First-principles data

Task: estimate the DFT (LDA) result for Ga3Se2S (Cm, no. 8).
Answer: conduction-band effective mass 0.12 m0

Task: estimate the DFT-r2SCAN result for a nanosheet of ordered GeS0.5Se0.5 (remark: doubtful).
Answer: conduction-band effective mass 0.17 m0

Task: estimate the DFT-PBEsol result for LuGa2AlO6 (Cm, no. 8).
Answer: conduction-band effective mass 0.31 m0

Q: What does r2SCAN+D3(BJ)-ATM give for YGa3O6 (R3, no. 146) (-2% biaxial strain in the (0001) plane)?
A: The conduction-band effective mass is 0.32 m0.

Q: What does PW91 give for Ga2AlN3 (P3m1, no. 156) (+1.5% uniaxial strain along [11-20])?
A: The conduction-band effective mass is 0.19 m0.

Task: estimate the DFT-PBE result for ordered Ba0.5Sr0.5TiO3 (Pm, no. 6) (+3% uniaxial strain along [100], other dimensions held).
Answer: conduction-band effective mass 0.85 m0

Task: estimate the rev-vdW-DF2 result for SnGe3Se4 (Pm) (+2% uniaxial strain along [100], other dimensions held).
Answer: conduction-band effective mass 0.38 m0

Q: What does DFT-PBEsol give for La2ScAlO6 (P4/mbm, no. 127)?
A: The conduction-band effective mass is 0.68 m0.

Task: estimate the GLLB-SC result for InGaO3 (R-3, no. 148) (at 4 GPa).
Answer: conduction-band effective mass 0.25 m0

Task: estimate the GFN1-xTB (tight binding) result for GeSi9 (I-4m2) (-1.6% uniaxial strain along [100]) (remark: doubtful).
Answer: conduction-band effective mass 0.43 m0

Task: estimate the LAK result for Sr2HfPbO6 (Fm-3m, no. 225) (on the lattice of Sr2TiPbO6) (remark: doubtful).
Answer: conduction-band effective mass 0.41 m0

Task: estimate the DFT (LDA) result for Sn3CdO4 (C2/m, no. 12) (remark: doubtful: it relaxed to a cell whose proportions differ from the given one's by over 8%).
Answer: conduction-band effective mass 0.61 m0